Task: estimate the r2SCAN meta-GGA result for the (101) surface of SrCdGe (space group Pnma) (ending in SrGe over Sr).
Answer: mean tensile surface stress (τ_11 + τ_22)/2 0.8 N/m